{"formula": "gas-phase dissociative electron attachment e⁻ + MeNO2 → CH2NO2⁻ + H", "case": "parent molecule: nitromethane", "xc": "r2SCAN-D4//ωB97X-D3(BJ)", "remark": "not checked against measurements", "thermochemical reaction threshold ΔE(0 K) [eV]": 1.75}
{"formula": "gas-phase GaF3⁺ production via e⁻ + GaF3(C2H4) → GaF3⁺ + C2H4 + 2e⁻", "xc": "B2GP-PLYP-D3(BJ)//ωB97X-D3(BJ)", "remark": "not checked against measurements", "thermochemical reaction threshold ΔE(0 K) [eV]": 14.77}
{"formula": "gas-phase dissociative ionization e⁻ + FeCpMe(CO) → FeCp(CO) + CH3⁺ + 2 e⁻", "xc": "PBE0-D3(BJ)//ωB97X-D3(BJ)", "remark": "not checked against measurements", "thermochemical reaction threshold ΔE(0 K) [eV]": 11.72}
{"formula": "electron-impact dissociative attachment of PtF6 gas forming PtF5 and F⁻", "xc": "r2SCAN-D4//ωB97X-D3(BJ)", "remark": "not checked against measurements", "thermochemical reaction threshold ΔE(0 K) [eV]": -0.47}
{"formula": "process GeCl3(OAc)(g) + e⁻ → GeCl3(g) + OAc⁺(g, rearranged) + 2e⁻", "xc": "r2SCAN-D4//ωB97X-D3(BJ)", "remark": "not checked against measurements", "thermochemical reaction threshold ΔE(0 K) [eV]": 11.33}
{"formula": "the gas-phase ion-pair formation e⁻ + InMeCl2 → InMeCl⁺ + Cl⁻ + e⁻", "xc": "ωB97M-V//ωB97X-D3(BJ)", "remark": "not checked against measurements", "thermochemical reaction threshold ΔE(0 K) [eV]": 7.30}
{"formula": "gas-phase electron-impact dissociative ionization NbF + e⁻ → F⁺ + Nb + 2e⁻", "xc": "B2GP-PLYP-D3(BJ)//ωB97X-D3(BJ)", "remark": "not checked against measurements", "thermochemical reaction threshold ΔE(0 K) [eV]": 23.26}
{"formula": "the gas-phase dissociative electron attachment e⁻ + IrCl(PF3)2 → IrCl(PF3)⁻ + PF3", "xc": "ωB97M-V//ωB97X-D3(BJ)", "remark": "not checked against measurements; far from the other functionals; includes a large, rough spin-orbit shift", "thermochemical reaction threshold ΔE(0 K) [eV]": -1.00}
{"formula": "gas-phase ion-pair formation e⁻ + RuEt → Ru⁻ + C2H5⁺ + e⁻", "xc": "r2SCAN-D4//ωB97X-D3(BJ)", "remark": "not checked against measurements; a species has a lower, rearranged form; an atom's spin-orbit lowering may be too small", "thermochemical reaction threshold ΔE(0 K) [eV]": 9.54}
{"formula": "gas-phase dissociative electron attachment e⁻ + ZrCp2Me → ZrCp2 + CH3⁻", "xc": "PBE0-D3(BJ)//ωB97X-D3(BJ)", "remark": "not checked against measurements", "thermochemical reaction threshold ΔE(0 K) [eV]": 2.86}
{"formula": "gas-phase dissociative ionization e⁻ + nacnac → CH3NCCHC(CH3)NCH3 + CH3⁺ + 2 e⁻", "case": "parent molecule: the neutral radical of the N,N'-dimethyl-2,4-pentanediiminato ligand", "xc": "r2SCAN-D4//ωB97X-D3(BJ)", "remark": "not checked against measurements", "thermochemical reaction threshold ΔE(0 K) [eV]": 11.77}
{"formula": "Cl-atom loss on electron ionization of gaseous SnCl2(OH)2 (products: SnCl(OH)2⁺ + Cl + 2 e⁻)", "xc": "r2SCAN-D4//ωB97X-D3(BJ)", "remark": "not checked against measurements", "thermochemical reaction threshold ΔE(0 K) [eV]": 11.95}
{"formula": "the gas-phase dissociative ionization e⁻ + BiOF → BiO + F⁺ + 2 e⁻", "xc": "r2SCAN-D4//ωB97X-D3(BJ)", "remark": "not checked against measurements", "thermochemical reaction threshold ΔE(0 K) [eV]": 21.50}
{"formula": "process ZrCl2I(g) + e⁻ → ZrClI(g) + Cl⁺(g) + 2e⁻", "xc": "CCSD(T)//ωB97X-D3(BJ)", "remark": "not checked against measurements", "thermochemical reaction threshold ΔE(0 K) [eV]": 18.15}
{"formula": "process SiH2(OH)(g) + e⁻ → SiH(OH)(g) + H⁺(g) + 2e⁻", "xc": "B2GP-PLYP-D3(BJ)//ωB97X-D3(BJ)", "remark": "not checked against measurements", "thermochemical reaction threshold ΔE(0 K) [eV]": 15.95}
{"formula": "gas-phase dissociative ionization e⁻ + Zr(vinyl)(OMe)3 → Zr(vinyl)(OMe)2 + OCH3⁺ (rearranged) + 2 e⁻", "xc": "B2GP-PLYP-D3(BJ)//ωB97X-D3(BJ)", "remark": "not checked against measurements", "thermochemical reaction threshold ΔE(0 K) [eV]": 12.21}